orthorhombic Na<sub>2</sub>ZnSn<sub>3</sub> (space group Pmc2<sub>1</sub>, #26) / DFT-r2SCAN / formation energy per atom -0.2 eV/atom
BiAlS3 (space group P21/m) / r2SCAN+rVV10 / formation energy per atom -0.8 eV/atom
orthorhombic Zr<sub>3</sub>N<sub>4</sub> (space group Pnma, #62) / DFT-HSE06 / formation energy per atom -1.7 eV/atom
D022 TaAl3 (space group I4/mmm) / DFT-r2SCAN / formation energy per atom -0.4 eV/atom [experiment: formation enthalpy -26.1 kcal/mol (298 K)]
tetragonal Zr<sub>2</sub>Ge (space group I4/mcm, #140) / DFT-r2SCAN / formation energy per atom -0.8 eV/atom
K2PtAs2 (space group Cmcm) / r2SCANh / formation energy per atom -0.7 eV/atom
cubic Ti<sub>2</sub>Ni (space group Fd-3m, #227) / DFT-r2SCAN / formation energy per atom -0.3 eV/atom [experiment: formation enthalpy -80.8 kJ/mol (cubic, 298 K)]
orthorhombic Cs<sub>2</sub>PaSe<sub>3</sub> (space group Cmcm, #63) / DFT-r2SCAN / formation energy per atom -1.6 eV/atom